First-principles data

## LaNiAs (#194)
vdW-DF-cx results
lowest zone-centre optic mode frequency (negative when imaginary): 58.02 cm-1

## Ti2CSi (P63/mmc)
PET-MAD-S 1.6 (machine-learned potential) results
lowest zone-centre optic mode frequency (negative when imaginary): 121.1 cm-1

## TiNiGe (Pnma), +1.5% biaxial strain in the (001) plane, other dimensions held
r2SCAN meta-GGA results
lowest zone-centre optic mode frequency (negative when imaginary): 103.8 cm-1

## La2PdSi3 (#25), (001) in-plane biaxial strain of +3%, no out-of-plane cell relaxation
DFT (PBEsol) results
lowest zone-centre optic mode frequency (negative when imaginary): 80.28 cm-1

## RbK3N4F2 (#8), under an applied pressure of 15 GPa
PET-MAD-S 1.6 (machine-learned potential) results
remark: doubtful: it relaxed to a cell whose proportions differ from the given one's by over 8%
lowest zone-centre optic mode frequency (negative when imaginary): 85.14 cm-1

## Pt3Se4Te2 (#156), uniaxial strain ∥ [11-20]: +0.8%
rVV10 results
lowest zone-centre optic mode frequency (negative when imaginary): 28.86 cm-1

## Zr2Hf2CoIrSi4 (#21)
DFT (PBEsol) results
lowest zone-centre optic mode frequency (negative when imaginary): 33.73 cm-1

## LaCu2Zn2 (#139), (110) in-plane biaxial strain of +3%, no out-of-plane cell relaxation
r2SCAN meta-GGA results
lowest zone-centre optic mode frequency (negative when imaginary): 83.59 cm-1

## CdScS2 (#166), with the lattice vectors of MgScS2
PET-OMAD-S (machine-learned potential) results
lowest zone-centre optic mode frequency (negative when imaginary): 124.4 cm-1

## MgCdSi2P4 (I-4), +2.4% biaxial strain in the (001) plane
PET-MAD-S 1.6 (machine-learned potential) results
lowest zone-centre optic mode frequency (negative when imaginary): 93.14 cm-1

## Sr4N2HBr (#166)
r2SCAN meta-GGA results
lowest zone-centre optic mode frequency (negative when imaginary): 43.15 cm-1
average electronic part of the relative permittivity: 4.770
static refractive index n(0) averaged over directions: 2.184
signed birefringence (nε − nω): -0.049

## BiSbO4 (#88)
r2SCAN+D3(BJ) results
lowest zone-centre optic mode frequency (negative when imaginary): 66.54 cm-1
average electronic part of the relative permittivity: 5.346
static refractive index n(0) averaged over directions: 2.312
signed birefringence (nε − nω): -0.035

## RbKNaRhH6 (P3m1)
DFT (PBEsol) results
lowest zone-centre optic mode frequency (negative when imaginary): 70.55 cm-1
average electronic part of the relative permittivity: 2.900
static refractive index n(0) averaged over directions: 1.703
signed birefringence (nε − nω): -0.038

## AgAlSe2 (#156), uniaxial strain ∥ [1-100]: -0.75%
r2SCAN meta-GGA results
lowest zone-centre optic mode frequency (negative when imaginary): 40.92 cm-1

## ordered Ba0.5Sr0.5Al2 (#44)
DFT (PBEsol) results
lowest zone-centre optic mode frequency (negative when imaginary): 88.63 cm-1
electron-phonon interaction constant lambda: 0.141
electronic mean free path ℓ at 300 K: 19.27 nm

## ZrAu4 (#87)
PET-OMat-S (machine-learned potential) results
lowest zone-centre optic mode frequency (negative when imaginary): 72.16 cm-1

## Sn2PtSe6 (P-31m), +1.5% biaxial strain in the (0001) plane, other dimensions held
rev-vdW-DF2 results
lowest zone-centre optic mode frequency (negative when imaginary): 51.51 cm-1

## Ge2BiSbSe5 (Cm), -1% uniaxial strain along [100]
SevenNet-0 (machine-learned potential) results
lowest zone-centre optic mode frequency (negative when imaginary): -75.86 cm-1

## NbMoSi4C6 (#156)
DFT (PBEsol) results
lowest zone-centre optic mode frequency (negative when imaginary): 32.57 cm-1

## Y3CuZrS7 (P63mc)
r2SCAN meta-GGA results
lowest zone-centre optic mode frequency (negative when imaginary): 14.41 cm-1

## MgPb3O4 (#215)
PBEsol+D3 results
lowest zone-centre optic mode frequency (negative when imaginary): -84.73 cm-1

## SnTiS2Se2 (#5)
PET-OMAD-S (machine-learned potential) results
remark: doubtful: it relaxed to a cell whose proportions differ from the given one's by over 8%
lowest zone-centre optic mode frequency (negative when imaginary): 29.43 cm-1

## In2Ga3AsBi4 (#160), with the lattice vectors of In2Al3AsBi4
r2SCAN meta-GGA results
lowest zone-centre optic mode frequency (negative when imaginary): 21.50 cm-1

## CaMg2Ag2 (#139)
PET-OMat-S (machine-learned potential) results
lowest zone-centre optic mode frequency (negative when imaginary): 74.23 cm-1

## MgZr3N (#221)
DFT (PBEsol) results
lowest zone-centre optic mode frequency (negative when imaginary): 175.1 cm-1

## KGaGe (#194), with the lattice vectors of KGaSi
DFT-LDA results
lowest zone-centre optic mode frequency (negative when imaginary): 43.57 cm-1

## TiAuZnIn (#216)
DFT (PBEsol) results
lowest zone-centre optic mode frequency (negative when imaginary): 98.28 cm-1

## Ag2ZnTiS2Te2 (#42)
DFT (PBEsol) results
lowest zone-centre optic mode frequency (negative when imaginary): 22.17 cm-1

## Cd6S2Te3Se (Cm)
Stillinger-Weber (force field) results
lowest zone-centre optic mode frequency (negative when imaginary): 50.52 cm-1

## Rb2NaP (#194), biaxially strained by +0.75% in the (0001) plane
PET-OMAD-S (machine-learned potential) results
lowest zone-centre optic mode frequency (negative when imaginary): 53.87 cm-1

## Zr2CoIr3In2 (#21), (010) in-plane biaxial strain of +3%, no out-of-plane cell relaxation
DFT (PBEsol) results
lowest zone-centre optic mode frequency (negative when imaginary): 31.85 cm-1

## HfSnS2Te2 (#156)
HSE06+D3(BJ) results
lowest zone-centre optic mode frequency (negative when imaginary): 22.62 cm-1